First-principles data

Formula; Space group; Case; Method; Result
Ga2Al2GeO8; C2/m, #12; neutral missing oxygen atom (next to 2 Al and 1 Ge), calculated in a cell of 39 atoms; r2SCAN meta-GGA; "calculated largest energy gap near the Fermi level 2.796 eV; calculated ε(lowest unoccupied) − ε(highest occupied) 2.796 eV"
MoWPt3Au3; I4mm, #107; -; MACE-MPA-0 (machine-learned potential); atomic volume 16.7 Å³ per atom
rutile MoO2 (001); -; 8.0 Å thin film; DFT (PBEsol); density of electronic states g(E) within roughly 0.2 eV on either side of the Fermi level 0.552 states/eV per atom
CuPt-ordered Ga2AsSb (11-20); -; 6.3 Å thin film; DFT (PBEsol); "average nearest-neighbor distance ⟨dNN⟩ 2.499 Å; film thickness (nucleus to nucleus) 4.881 Å; shortest interatomic distance 2.430 Å"